- orthorhombic Na<sub>3</sub>O<sub>4</sub>P (No. 31): r2SCAN (remark: without LO-TO splitting) ω<sub>max</sub>(Γ) 1041 cm^-1
- scheelite GeO<sub>4</sub>Zr: r2SCAN total magnetic moment per atom 0.0 Bohr magnetons per atom